Simulation summary

non-crystalline HfO2 with 6.7 surface OH groups per square nanometer, reaction O-H* + Hf(NO3)4 → O-Hf(NO3)3* + HNO3 at a full inhibitor layer of butanethiol (bound by BuSH + OH* → C4H9S* + H2O; 3.3 per nm²), lateral cell area 1.19 nm², under 10 Pa of gas by transition-state theory on r²SCAN+rVV10 (remark: not checked against measurements; from a constrained structure, not a true saddle; one patch of a glass that a learned potential made; with estimated vibrations) -> log10 of the prefactor of the reaction from the adsorbed state in s⁻¹ at 250 °C 13.1
hydroxylated (0001) surface of hexagonal La2O3 with 10.0 OH groups per nm², reaction O-H* + HfCl4 → O-HfCl3* + HCl at a full inhibitor layer of aniline (bound by aniline + OH* → C6H6N* + H2O; 3.3 per nm²), lateral cell area 1.20 nm², under 10 Pa of gas by transition-state theory on r²SCAN+rVV10 (remark: not checked against measurements; from a constrained structure, not a true saddle; the slab has a lower form; the surface has many forms, and lower ones may exist; with estimated vibrations) -> log10 of the prefactor of the reaction from the adsorbed state in s⁻¹ at 250 °C 15.0, log10 of the surface reaction rate constant relative to the adsorbed state, k in s⁻¹, T = 250 °C 2.2